Calculated properties

an O vacancy in amorphous In-Zn oxide (In:Zn = 2:1), 168-atom sample no. 3
functional: HSE06 (relaxed in HSE06) + transition-state theory with r2SCAN prefactors
remark: a learned potential made the glass; not checked against measurements; corrected for the glass's own relaxation; a lower path may be missing
activation energy of the defect's diffusivity at charge +2, 100 to 400 °C: 1.15 eV
log10 of the diffusion pre-exponential factor D_0 in cm²/s, charge state +2, 100 to 400 °C: -0.5

hydrogen interstitial (H_i) in a-In-Ga-Zn-O with In:Ga:Zn = 2:2:1, simulation cell of 168 atoms, sample ID 7
functional: HSE06 + transition-state theory with r2SCAN prefactors
remark: a learned potential made the glass; the activation energy is too high, to judge by measurements
activation energy of the defect's diffusivity at charge +1, 100 to 400 °C: 1.19 eV
log10 of the diffusion pre-exponential factor D_0 in cm²/s, charge state +1, 100 to 400 °C: -1.4

oxygen vacancy in amorphous In–Ga–Zn–O (In:Ga:Zn = 3:1:2), simulation cell of 168 atoms, sample ID 7
functional: HSE06 + transition-state theory with r2SCAN prefactors
remark: a learned potential made the glass; not checked against measurements
activation energy of the defect's diffusivity at charge +2, 100 to 400 °C: 1.64 eV
log10 of the diffusion pre-exponential factor D_0 in cm²/s, charge state +2, 100 to 400 °C: -1.4

hydrogen interstitial (H_i) in amorphous In-Ga oxide with In:Ga = 1:2, simulation cell of 180 atoms, sample ID 5
functional: r2SCAN + transition-state theory
remark: a learned potential made the glass; the activation energy is too high, to judge by measurements
activation energy of the defect's diffusivity at charge +1, 100 to 400 °C: 1.23 eV
log10 of the diffusion pre-exponential factor D_0 in cm²/s, charge state +1, 100 to 400 °C: -0.8

low-density a-InGaZnO4 containing one V_O, ρ = 4.75 g cm⁻³, simulation cell of 168 atoms, sample ID 5
functional: DD-PBE0 + transition-state theory with r2SCAN prefactors
remark: a learned potential made the glass; not checked against measurements; corrected for the glass's own relaxation
activation energy of the defect's diffusivity at charge +2, 100 to 400 °C: 1.46 eV
log10 of the diffusion pre-exponential factor D_0 in cm²/s, charge state +2, 100 to 400 °C: -1.6

an O vacancy in amorphous Ga-Zn oxide (Ga:Zn = 2:1), 168-atom sample no. 7
functional: HSE06 (relaxed in HSE06) + transition-state theory with r2SCAN prefactors
remark: a learned potential made the glass; not checked against measurements; corrected for the glass's own relaxation
activation energy of the defect's diffusivity at charge +2, 100 to 400 °C: 1.74 eV
log10 of the diffusion pre-exponential factor D_0 in cm²/s, charge state +2, 100 to 400 °C: -1.4

oxygen vacancy in amorphous In–Ga–Zn–O (In:Ga:Zn = 1:1:2), simulation cell of 162 atoms, sample ID 6
functional: HSE06 + transition-state theory with r2SCAN prefactors
remark: a learned potential made the glass; not checked against measurements
activation energy of the defect's diffusivity at charge +2, 100 to 400 °C: 1.06 eV
log10 of the diffusion pre-exponential factor D_0 in cm²/s, charge state +2, 100 to 400 °C: -1.6

interstitial H in amorphous In-Ga oxide (In:Ga = 2:1), 180-atom sample no. 3
functional: HISS + transition-state theory with r2SCAN prefactors
remark: a learned potential made the glass; the activation energy is too high, to judge by measurements
activation energy of the defect's diffusivity at charge +1, 100 to 400 °C: 1.55 eV
log10 of the diffusion pre-exponential factor D_0 in cm²/s, charge state +1, 100 to 400 °C: -0.8

an O vacancy in amorphous Ga2O3, 180-atom sample no. 1
functional: HISS + transition-state theory with r2SCAN prefactors
remark: a learned potential made the glass; not checked against measurements; the highest saddle's energy is only estimated
activation energy of the defect's diffusivity at charge +2, 100 to 400 °C: 2.16 eV
log10 of the diffusion pre-exponential factor D_0 in cm²/s, charge state +2, 100 to 400 °C: -0.3

oxygen vacancy in amorphous In–Ga–Zn–O (In:Ga:Zn = 2:1:2), simulation cell of 161 atoms, sample ID 5
functional: HSE06 + transition-state theory with r2SCAN prefactors
remark: a learned potential made the glass; not checked against measurements; corrected for the glass's own relaxation
activation energy of the defect's diffusivity at charge +2, 100 to 400 °C: 1.38 eV
log10 of the diffusion pre-exponential factor D_0 in cm²/s, charge state +2, 100 to 400 °C: -3.1

oxygen vacancy in amorphous In–Ga–Zn–O (In:Ga:Zn = 3:1:1), simulation cell of 168 atoms, sample ID 4
functional: HSE06 (relaxed in HSE06) + transition-state theory with r2SCAN prefactors
remark: a learned potential made the glass; not checked against measurements
activation energy of the defect's diffusivity at charge +2, 100 to 400 °C: 1.20 eV
log10 of the diffusion pre-exponential factor D_0 in cm²/s, charge state +2, 100 to 400 °C: -1.5

oxygen vacancy in amorphous In–Ga–Zn–O (In:Ga:Zn = 1:1:4), simulation cell of 156 atoms, sample ID 3
functional: HISS + transition-state theory with r2SCAN prefactors
remark: a learned potential made the glass; not checked against measurements; the highest saddle's energy is only estimated
activation energy of the defect's diffusivity at charge +2, 100 to 400 °C: 1.65 eV
log10 of the diffusion pre-exponential factor D_0 in cm²/s, charge state +2, 100 to 400 °C: -1.3